Computed values

monoclinic Nb<sub>2</sub>Se (001) on a hexagonal PdTe (10-10) substrate | r²SCAN+rVV10 | separation work: 0.902 J m-2 | smallest cross-interface atomic separation: 2.82 Å | Φ(Nb<sub>2</sub>Se) − Φ(PdTe): -1.32 eV
tetragonal RbN<sub>3</sub> (112) on a TiO<sub>2</sub> (100) [P4<sub>2</sub>/mnm] substrate | r²SCAN+rVV10 | separation work: 0.577 J m-2 | smallest cross-interface atomic separation: 2.24 Å | interface dipole potential: -2.26 eV
rhombohedral Ba<sub>2</sub>NF (0001) on a monoclinic GdTaO<sub>4</sub> (010) substrate | r²SCAN+rVV10 | separation work: 1.11 J m-2 | smallest cross-interface atomic separation: 2.24 Å | interface dipole potential: -1.28 eV
cubic LaAlO<sub>3</sub> (110) on a tetragonal CdZnTe<sub>2</sub> (100) [zincblende (110)] substrate, fit 3 | r²SCAN+rVV10 | separation work: 0.508 J m-2 | smallest cross-interface atomic separation: 1.92 Å | interface dipole potential: -0.565 eV
trigonal PdTe<sub>2</sub> (0001) on a tetragonal MnIr (110) substrate | r²SCAN+rVV10 | separation work: 2.69 J m-2 | smallest cross-interface atomic separation: 2.52 Å | Φ(PdTe<sub>2</sub>) − Φ(MnIr): 0.00729 eV
P63/mmc Mo2GaC(10-10) on F-43m ZrCoBi(110) | r²SCAN+rVV10 (remark: this method failed a lab check: work of separation) | separation work: 1.91 J m-2
cubic AuZn (110) on a cubic Rh (110) substrate | r²SCAN+rVV10 | separation work: 3.81 J m-2 | smallest cross-interface atomic separation: 2.61 Å | Φ(AuZn) − Φ(Rh): 0.424 eV
InSe (0001) [P6<sub>3</sub>/mmc] on a cubic BaZrO<sub>3</sub> (100) substrate | r²SCAN+rVV10 | separation work: 0.355 J m-2 | smallest cross-interface atomic separation: 3.20 Å | interface dipole potential: -0.0953 eV
tetragonal In (101) on a hexagonal YB<sub>2</sub> (10-10) substrate, fit 3 | r²SCAN+rVV10 | separation work: 2.28 J m-2 | smallest cross-interface atomic separation: 2.34 Å | Φ(In) − Φ(YB<sub>2</sub>): -0.972 eV
cubic Li (110) on a cubic LaMg<sub>3</sub> (110) substrate | r²SCAN+rVV10 | separation work: 1.28 J m-2 | smallest cross-interface atomic separation: 2.88 Å | Φ(Li) − Φ(LaMg<sub>3</sub>): -0.373 eV
cubic Li (110) on a cubic CoGa (110) substrate | r²SCAN+rVV10 | separation work: 2.03 J m-2 | smallest cross-interface atomic separation: 2.42 Å | Φ(Li) − Φ(CoGa): -1.71 eV
P42/ncm AuI(001) on I-4 ZnGa2Te4(100) | r²SCAN+rVV10 | separation work: 0.179 J m-2 | smallest cross-interface atomic separation: 3.90 Å | interface dipole potential: -0.0848 eV
rhombohedral MgTiO<sub>3</sub> (01-12) on a monoclinic Nb<sub>2</sub>O<sub>5</sub> (100) substrate | r²SCAN+rVV10 | separation work: 2.64 J m-2 | smallest cross-interface atomic separation: 1.90 Å | interface dipole potential: -1.62 eV
monoclinic Cu<sub>2</sub>SiS<sub>3</sub> (010) on a cubic K<sub>3</sub>AuO (110) substrate | r²SCAN+rVV10 | separation work: 0.482 J m-2 | smallest cross-interface atomic separation: 3.19 Å | interface dipole potential: 2.82 eV
tetragonal ZnGeAs<sub>2</sub> (100) on a tetragonal BaTiO<sub>3</sub> (100) substrate, fit 2 | r²SCAN+rVV10 | separation work: 1.22 J m-2 | smallest cross-interface atomic separation: 1.78 Å | interface dipole potential: -0.0914 eV
cubic HfN (100) on a trigonal Ag<sub>2</sub>BaS<sub>2</sub> (0001) substrate | r²SCAN+rVV10 (remark: this method failed a lab check: work of separation) | separation work: 1.06 J m-2
trigonal HfS<sub>2</sub> (0001) on a rhombohedral Te<sub>4</sub>O<sub>9</sub> (0001) substrate | r²SCAN+rVV10 | separation work: 0.288 J m-2 | smallest cross-interface atomic separation: 3.17 Å | interface dipole potential: 0.0395 eV
orthorhombic NiSi (111) on a rhombohedral GeSb<sub>2</sub>Te<sub>4</sub> (0001) substrate | r²SCAN+rVV10 (remark: this method failed a lab check: work of separation) | separation work: 1.15 J m-2
P63/mmc BN(0001) on P-3m1 Mg3Sb2(01-11), fit 3 | r²SCAN+rVV10 | separation work: 0.176 J m-2 | smallest cross-interface atomic separation: 3.53 Å | interface dipole potential: -0.140 eV
monoclinic NbSe<sub>3</sub> (001) on a cubic ZnSe (110) substrate | r²SCAN+rVV10 (remark: this method failed a lab check: work of separation) | separation work: 0.354 J m-2
cubic BaZrO<sub>3</sub> (100) on a tetragonal AgInTe<sub>2</sub> (001) substrate | r²SCAN+rVV10 | separation work: 0.383 J m-2 | smallest cross-interface atomic separation: 2.17 Å | interface dipole potential: -2.54 eV
Im-3m Fe(100) on I4/mmm WSi2(001) | r²SCAN+rVV10 | separation work: 4.35 J m-2 | smallest cross-interface atomic separation: 2.23 Å | Φ(Fe) − Φ(WSi<sub>2</sub>): -0.808 eV
F-43m CdS(110) on P-4m2 HgCdTe2(100) [zincblende (110)] | r²SCAN+rVV10 | separation work: 0.279 J m-2 | smallest cross-interface atomic separation: 2.54 Å | interface dipole potential: 0.554 eV
NiAl (110) deposited on ZrO<sub>2</sub> (101) (tetragonal zirconia type) | r²SCAN+rVV10 (remark: this method failed a lab check: a work of adhesion's change between two substrates) | ideal work of separation (W<sub>sep</sub>): 1.02 J m-2 | work of adhesion (capped at twice the metal surface energy): 1.02 J m-2 | equilibrium contact angle: 119 deg
orthorhombic SnS (100) on a cubic GaAs (111)A substrate, fit 3 | r²SCAN+rVV10 | separation work: 0.506 J m-2 | smallest cross-interface atomic separation: 2.45 Å | interface dipole potential: 0.0174 eV
tetragonal AlInAs<sub>2</sub> (100) [zincblende (110)] on a monoclinic HfO<sub>2</sub> (111) substrate | r²SCAN+rVV10 | separation work: 1.15 J m-2 | smallest cross-interface atomic separation: 1.84 Å | interface dipole potential: 1.09 eV
hexagonal K<sub>3</sub>P (10-10) on a cubic GaAs (110) substrate | r²SCAN+rVV10 | separation work: 0.544 J m-2 | smallest cross-interface atomic separation: 2.48 Å | interface dipole potential: -2.54 eV
R-3m CdCN2(01-12) on Cm AlGa3N4(010) [wurtzite (11-20)] | r²SCAN+rVV10 | separation work: 0.977 J m-2 | smallest cross-interface atomic separation: 1.93 Å | interface dipole potential: -1.46 eV
hexagonal K<sub>3</sub>Bi (0001) on a cubic Ge (111) substrate | r²SCAN+rVV10 | separation work: 0.801 J m-2 | smallest cross-interface atomic separation: 2.74 Å | interface dipole potential: -2.68 eV
tetragonal HfSiO<sub>4</sub> (101) on a cubic AlAs (110) substrate | r²SCAN+rVV10 | separation work: 0.689 J m-2 | smallest cross-interface atomic separation: 1.84 Å | interface dipole potential: -0.797 eV
tetragonal In (101) on an orthorhombic PtSi (101) substrate, fit 3 | r²SCAN+rVV10 | separation work: 1.94 J m-2 | smallest cross-interface atomic separation: 2.72 Å | Φ(In) − Φ(PtSi): -1.14 eV
cubic Cr<sub>3</sub>Si (100) on a rhombohedral Ni<sub>3</sub>Se<sub>2</sub> (01-12) substrate | r²SCAN+rVV10 | separation work: 2.97 J m-2 | smallest cross-interface atomic separation: 2.25 Å | Φ(Cr<sub>3</sub>Si) − Φ(Ni<sub>3</sub>Se<sub>2</sub>): -0.729 eV